We ran r2SCAN meta-GGA on Al segregated to the (213̄1) twin boundary of hcp Ru (solute on the Ru site 0.9 Å away from the interface plane, boundary area of 0.93 nm² per solute atom) (remark: this method missed its lab check) and found that its impurity segregation energy with respect to the substitutional position in bulk Ru (negative = attractive) is -0.59 eV.